Simulation summary

PBEsol on HSE06 geometries gives Hf at an interstitial site in diamond cubic Si (#227) (charge 0, spin 1, about C3v symmetry, nucleus: Si with 4 Si at 2.35 to 2.36 Å, 5.95 Å from the atom with the most spin, mean of 6 alike) (remark: the ground state is unsure; sensitive to the k-mesh) a net spin on the atom (in its Voronoi cell) of 0.010 electrons.